{"compound": "MoCu", "space_group": "R-3m, No. 166", "method": "PET-OMat-S (machine-learned potential)", "formation energy [eV per atom]": 0.3}